Computed values

We ran HSE06 on Bi2SbAs (R3m) and found that its computed energy band gap is 0.00 eV.